Calculated properties

formula  space group  functional  incompressibility [GPa]
RBBF  R32  r²SCAN  56